With DFT-HSE06, we obtain for Zn5HgSe4Te2 (space group P31m) a computed bandgap of 1.52 eV.

With vdW-DF-cx, we obtain for a slab cut parallel to the (100) plane of InZnZr2 (~11 Å thick ({110} of the parent tetragonal lattice), outermost In replaced by Sn) a computed bandgap of 0.00 eV.